DFT results

Formula	Space group	Theory	Remark	Result
lead zirconate titanate 50/50 (Pb2ZrTiO6)	Amm2	PBEsol	-	hole mass (harmonic mean over directions) 0.550 m_e
HfSe8Ti2Zr	P422	PBEsol+U	doubtful: the gap is so narrow that the bands may be crossed or inverted	calculated smallest direct gap 0.074 eV